Computed values

| formula | space group | system | method | calculated band gap [eV] |
|---|---|---|---|---|
| Hf3Te2 | I4/mmm, No. 139 | -1.2% biaxial strain parallel to (001) | HSE06+D3(BJ) | 0.00 |
| LaAg5S4 | C2/m | - | HSE06 hybrid DFT | 1.16 |
| CuCo2Ru2 | I4mm, No. 107 | - | MGGAC | 0.00 |
| CdAlAg10 | C2/m, No. 12 | -2.25% biaxial strain parallel to (010) | TM | 0.00 |
| ordered Ge0.75Si0.25 | P21/m, No. 11 | +2% (001) biaxial strain, out-of-plane dimension fixed | GFN1-xTB (tight binding) | 0.00 |
| BiTaLi6O8 | Fmm2, No. 42 | uniaxially strained by -1% along [010] | GW (G0W0 from PBEsol) | 4.31 |
| TiMnSb2 | P-3m1, No. 164 | constrained to the MnHfSb2 lattice | HSE06 hybrid DFT | 0.00 |
| VPt3Se5Te3 | P3m1 | - | HSE03 | 0.00 |